DFT results

One impact of a neutral 25 eV F atom on Si(100)-2×1 fully covered by F-Si-Si-F dimers (incident along the surface normal, on a trajectory passing 1.31 Å from the Si atom 2.5 Å below the top and 0.63 Å from the Si atom 3.9 Å below the top, substrate at 0 K, depth measured down from the topmost host atom, negative above it) was studied in r2SCAN molecular dynamics (remark: one trajectory, not a mean), where its E_k(projectile) at t = 542.8 fs equals 0.02 eV.